Calculated properties

RbBiF6 [R-3], electrons
functional: r²SCAN+SOC
thermopower at 900 K for a doping level of 1e+18 cm⁻³: -664 uV/K
thermopower at 900 K for a doping level of 1e+19 cm⁻³: -466 uV/K
thermopower at 900 K for a doping level of 1e+20 cm⁻³: -271 uV/K
thermopower at 900 K for a doping level of 1e+21 cm⁻³: -99 uV/K

O9 Si3 Sr1 Zr1 [P-6c2], holes
functional: HSE06+SOC
thermopower at 900 K for a doping level of 1e+18 cm⁻³: 794 uV/K
thermopower at 900 K for a doping level of 1e+19 cm⁻³: 596 uV/K
thermopower at 900 K for a doping level of 1e+20 cm⁻³: 397 uV/K
thermopower at 900 K for a doping level of 1e+21 cm⁻³: 198 uV/K